crystal & symmetry & system & method & remark & result \\
\hline
bare W(110) & - & (dimethylamino)dimethyl(3,3,3-trifluoropropyl)silane adsorbed, 1.13 nm² cell, gas at 10 Pa & transition-state theory on r2SCAN+rVV10 & - & log10 of the equilibrium fractional coverage by the intact molecule at 250 °C, ignoring reactions -1.5 \\
MoCl$_5$ bound to hydroxylated monoclinic ZrO$_2$(-111), areal density of bridging OH 4.5/nm² & - & undissociated, 0.75 molecules/nm² & RPBE-D3//r2SCAN+rVV10 & not checked against measurements; a bond of the surface opens & E$_{ad}$ (negative values indicate attraction to the surface) -2.87 eV \\
4H-carborundum & P6$_3$mc, #186 & H in an interstitial position (H$_{i}$), polytype 4H, defect charge -1, defect conc. 1E20/cm3, excl. free-carrier scattering & HSE06 (partly with r2SCAN force constants) + T-matrix and Boltzmann transport & the same calculation in r2SCAN missed its lab check on dopants that give free carriers; the defect's scattering is probably a little low & κ$_{lat}$ perpendicular to c at 300 K 303 W/m-K; lattice thermal conductivity along the c axis at 300 K 264 W/m-K \\
CHCHCCHCHC* → CCHCHC* + C$_2$H$_2$* on Co(0001) & - & - & harmonic transition-state theory on rev-vdW-DF2 & this method missed its lab check on barriers & log10(k$_f$/s⁻¹) at 200 °C 4.8; log10(k$_f$/s⁻¹) at 300 °C 6.3; log10(k$_f$/s⁻¹) at 400 °C 7.3; base-10 logarithm of the per-site reverse rate constant in s⁻¹ at 300 °C and unit coverages 3.5 \\